{"formula": "pristine p(2×2)-reconstructed Si(100) with buckled dimers", "case": "surface Si atom (bonded to 3 Si, and to Cl of the adsorbate; 0.4 Å below the adsorbate-free surface's top heavy atom; one of 2 alike) beside intact adsorbed AlCl3, coverage 0.85 per nm²", "xc": "PBEsol ΔSCF on r²SCAN+rVV10 geometries", "remark": "its lab check passed, but had no case like this", "core-level Si 2p3/2 binding energy (from the vacuum level of the adsorbate-free surface, calibrated to one measured line) [eV]": 105.12, "core-level Si 2p3/2 binding-energy shift (relative to the substrate's own line) [eV]": 0.78}
{"formula": "α-cristobalite SiO2 (101) with a trimethylsiloxy grafting density of 2.4 nm⁻² and a surface OH density of 2.4 nm⁻²", "xc": "PBEsol ΔSCF on r²SCAN+rVV10 geometries", "remark": "its lab check passed, but had no case like this; one of several forms of this termination", "core-level Si 2p3/2 binding energy (interior line, about 7 Å deep, from the vacuum level, calibrated to one measured line) [eV]": 107.58, "core-level O 1s binding energy (interior line, about 7 Å deep, from the vacuum level, calibrated to one measured line) [eV]": 537.22}